Calculated properties

stepped Ru(10$\bar{1}$5) slab with one Sb-for-Ru substitution in its topmost atomic plane; r²SCAN+rVV10 on rescaled rev-vdW-DF2 geometries (remark: the same calculation in rev-vdW-DF2 missed its lab check on pure metals); Sb-on-Ru defect formation energy E$_f$ (chemical potentials: gas-phase SbH$_3$ − 3/2 H$_2$ for Sb, elemental solid for Ru) -4.24 eV; impurity segregation energy, E(this site) − E(same site type 3.9 Å deep) -3.64 eV
dissociative attachment process e + Zr(O)H → H + ZrO⁻ in the gas phase; ωB97M-V//ωB97X-D3(BJ) (remark: not checked against measurements); thermochemical onset at 0 K 1.64 eV
a-HfO$_2$ with a surface OH coverage of 6.7 per nm², reaction Hf(NMe2)4 → HfC8H24N4(H)* (in which the surface's O-H bond parts, with what it took from the surface in brackets; Hf(NMe2)4 = tetrakis(dimethylamido)hafnium) at a full inhibitor layer of butylphosphonic acid (bound by BuPO3H2 + OH* → PC4H10O3* + H2O; 3.3 per nm²), lateral cell area: 1.19 nm²; optB88-vdW//r²SCAN+rVV10 (remark: not checked against measurements; an unconfirmed saddle; one patch of a glass that a learned potential made); TS energy relative to separated reactants 0.24 eV; E$_{TS}$ − E$_{IS}$, with the adsorbed state as initial state (IS) 1.29 eV; transition-state energy difference between the inhibited and uninhibited surfaces (inhibited − uninhibited, each at its best site) 2.51 eV
neutral Ca atom interacting with a neutral Br atom in vacuum, ΔE = E$_{pair}$ − ΣE_atom, lowest electronic state identified; scalar-relativistic Hartree-Fock (remark: not checked against measurements); interaction energy at a separation of 0.25 Å 7686.6 eV; interaction energy at a separation of 0.3 Å 5012.5 eV; interaction energy at a separation of 0.35 Å 3466.2 eV; interaction energy at a separation of 0.4 Å 2496.2 eV; interaction energy at a separation of 0.45 Å 1772.4 eV; interaction energy at a separation of 0.5 Å 1279.0 eV
an O vacancy holding one H in amorphous In-Ga-Zn oxide (In:Ga:Zn = 2:1:2), charge +1, with H bonded to Zn at 1.65 Å, Zn at 1.67 Å, and 2.63 Å from the nearest O; DFT (r2SCAN) (remark: a learned potential made the glass; this method's wavenumbers just missed their lab check); top harmonic frequency among the H vibrations 1704 1/cm; Q$_B$(H) -0.43 e
oxidation of the Ge-Si bond in the SiGe cluster model Ge(SiH$_3$)$_2$(OH)-SiH$_3$ by aqueous peracetic acid, stepwise oxidative pathway, 1 M etchant, 3 added explicit waters; r²SCAN-D4/SMD//B3LYP-D4 (remark: this method missed its lab check; the change with temperature is unreliable; the vibrations don't confirm a saddle; ωB97M-V's barriers for Ge and SiGe are far above those from measured etch rates); log10 of the Eyring rate constant per bond (s⁻¹) at 80 °C and 1 M etchant 1.3
Re substituting for Hf in free-standing monolayer 1T-HfSe$_2$; hybrid DFT (HSE06) (remark: such values missed their lab check); (0/-) defect level above the top of the valence band 1.16 eV; (0/-) defect level below the bottom of the conduction band 0.20 eV; Fermi-level position of the 0/-1 charge-state transition, with the vacuum level as zero -4.97 eV; (-/2-) defect level above the top of the valence band 1.58 eV; (-/2-) defect level below the bottom of the conduction band -0.22 eV; Fermi-level position of the -1/-2 charge-state transition, with the vacuum level as zero -4.56 eV
acac adlayer on mixed Co/Si-terminated CoSi$_2$(110), 1.21 nm² cell, acac: acetylacetonate; optB88-vdW//rev-vdW-DF2 (remark: not checked against measurements); mean formation energy per adsorbate at 0.8 per nm², referenced to CH$_4$(g), H$_2$O(g) and H$_2$(g) 3.37 eV; mean formation energy per adsorbate at 1.6 per nm², referenced to CH$_4$(g), H$_2$O(g) and H$_2$(g) 3.39 eV; mean formation energy per adsorbate at 2.5 per nm², referenced to CH$_4$(g), H$_2$O(g) and H$_2$(g) 3.82 eV; mean formation energy per adsorbate at 3.3 per nm², referenced to CH$_4$(g), H$_2$O(g) and H$_2$(g) 4.10 eV; mean formation energy per adsorbate at 4.9 per nm², referenced to CH$_4$(g), H$_2$O(g) and H$_2$(g) 4.67 eV
gaseous MgCl(NHtBu), name: (tert-butylamido)chloromagnesium; ωB97M-V//ωB97X-D3(BJ); weight of Mg-centered 3s orbitals in the relaxed anion's excess-electron orbital 58 %; weight of Cl-centered 3p orbitals in the relaxed anion's excess-electron orbital 5 %; portion of the geometry-optimised anion's extra-electron orbital falling outside the shells occupied in the free atoms 29 %; r$_{rms}$ (added-electron orbital, anion at its optimized geometry) 2.5 Å
anatase TiO$_2$ supercell of 8 formula units with 1 Ti replaced by La and 1 Li added interstitially, lowest-energy configuration found, relaxed to zero stress, space group P1, parent anatase axes with a ≤ b, single domain at 0 K and constant strain; r²SCAN+rVV10 with PBEsol's Born charges and ε∞ (remark: this method missed its lab check; the cell is polar, so this may be a frozen ferroelectric's response); effective dielectric constant along the b axis over a ±1 MV/cm field range 49.7; P$_{ind}$ along b (E = 1 MV/cm, stiffer sense) 4.04 μC/cm2; energy storage density at 1 MV/cm along b, in the stiffer direction 1.98 J/cm³; electric-field-induced polarisation under 1 MV/cm in the more polarisable sense of the b axis 4.59 μC/cm2; charged energy density for a b-axis field of 1 MV/cm with the dielectrically softer polarity 2.34 J/cm³
dicobalt hexacarbonyl tert-butylacetylene adsorbed on amorphous SiO2 with 4.1 OH per nm², coverage 0.69 per nm², intact; HSE06-D3//r²SCAN+rVV10 (remark: the same calculation in r2SCAN+rVV10 missed its lab check; one small patch, and a learned potential made the glass; the surface is metastable, as it has a lower form); E$_{ads}$ (negative for stable adsorption) -1.11 eV
SiH(NMe2)3 adsorbed on amorphous InGaZnO4 with 6.9 OH per nm², coverage 0.86 per nm², reacted: split into SiC6H18N3 (on O) and H (on Ga), 1 Si-H bond opened; r²SCAN+rVV10 (remark: not checked against measurements; one small patch, and a learned potential made the glass; the surface is metastable, as it has a lower form; other products may be lower); E$_{ads}$ for reactive adsorption from the gas phase (negative if exothermic) -2.26 eV